First-principles data

PBEsol run on Ir self-diffusion along the coincidence interface of Ir(111) with Ti-terminated TiN(111), matched at 16:13 surface cells, rotated by 13.9°, TiN strained by 0.8% and 0.8% (remark: the same calculation in r2SCAN missed its lab check; an idealized interface; metastable, as the host can rebuild around the defect) finished: vacancy formation energy of Ir = 1.47 eV